DFT results

[PET-OMat-S (machine-learned potential)] WAs2 [C2/m], -1.2% biaxial strain in the (010) plane: elastic strain energy = 4.256 meV per atom, mean in-plane stress σ∥ (positive = tensile) = -3.354 GPa